Computed values

According to PBEsol, Hf3Ni2Si2Ge2 [Cm] has a volume per atom of 15.2 A^3/atom.